Ta2VCo2Ru in C2/m
functional: DFT-r2SCAN
Ru-site bond length averaged over the 12 nearest neighbours: 2.651 Å